Formula; Space group; lab value; Theory; Resistivity ρ at 300 K [μΩ·cm]
NbMo2N; P4/nmm; -; GGA-PBEsol; 12.2
CsLaHg2Cd2; P-3m1; -; r²SCAN; 59.8
Mg-Rh-Tl-Sn compound Mg₂Rh₄TlSn; #123; -; r²SCAN; 4.5
Hf-Ni compound Hf₂Ni; #140; -; GGA-PBEsol; 119.6
CaMgCd2; Fm-3m; -; GGA-PBEsol; 14.8
Sc-Ni-Sn compound Sc₂Ni₂Sn; #71; -; r²SCAN; 34.2
Ca2MgCd; Fm-3m; -; GGA-PBEsol; 12.9
TiCo2Be; Fm-3m; -; GGA-PBEsol; 11.6
D03 YMg₃; -; -; r²SCAN; 13.7
lithium palladium selenide LiPd₅Se; #123; -; GGA-PBEsol; 16.0
Ta2N; P-31m; Ta2N (hexagonal, P63/mmc): resistivity = 263 μΩ cm; r²SCAN; 29.5
yttrium thorium phosphide YThP₂; #166; -; r²SCAN; 15.0
Li-Ca-Pt compound LiCa₂Pt₂; #71; -; r²SCAN; 7.9
cubic perovskite BaMoO3; Pm-3m; resistivity = 2000 μΩ cm (300 K); GGA-PBEsol; 9.1
Cu-Al compound Cu₂Al₃; #164; -; GGA-PBEsol; 7.4
La2CF; P-3m1; -; GGA-PBEsol; 145.3